Formula & Space group & System & Functional & Result \\
\hline
B2Li2S5 & Cmcm & germanium-on-boron substitution (Ge_B), 1 out of 8 & HSE06 & ΔE_sub 1.86 eV \\
Na3VF6 & P21/c & - & SOGGA & highest spin magnetic moment among all atomic sites 1.853 μB \\
Ga5RhZr3 & P31m & neutral gallium on the zirconium site (Ga_Zr), 27-atom cell, chemical potentials of the pure elements & r2SCAN & defect formation energy 2.21 eV \\
InAl2As3 & Cmc21 & (110) surface, 12.3 Å film & SCAN+rVV10 & CBM depth below vacuum 3.79 eV \\
Mo2S2SeTe & Pm & sheet, 2 layers & MACE-MPA-0+D3(BJ) (machine-learned potential) & cleavage energy Ecl 0.56 J/m^2 \\
SrLaGaO4 & I4mm & (100) surface, 9.6 Å film & r2SCAN & surface energy σ 1.24 J/m^2 \\
Zr2Si & P31m & Al substituting for Si (site 1 of 2), 1 in 9 & HSE06 & electronic DOS in a window of about ±0.4 eV centered on the Fermi energy 0.584 states/eV per atom \\
CdO6Sr2Te & C2/m & (010) face, 8.6 Å thin film & r2SCAN & surface energy σ 1.16 J/m^2 \\